Calculated properties

a mean-field microkinetic model on rev-vdW-DF2 (worse than guessing on published processes) predicts that three-step thermal ALD of Ru on the Ru(0001) surface with sequential Ru(CH2CHCHCH2)(CO)3, O2 and NH3 exposures (doses: 10 Pa for 2 s then 100 Pa for 10 s then 100 Pa for 10 s, with 5 s purges) (remark: this model missed its lab check; the precursor already loosens a ligand as it lands; the model has no sink for the precursor's carbon, so any that stays limits growth; no growth of Ru, with solid RuO2 favoured; that may be false, as this functional puts deposition too far uphill) has a net number of Ru atoms deposited per unit area per cycle at 100 °C of 0.00 atoms/nm².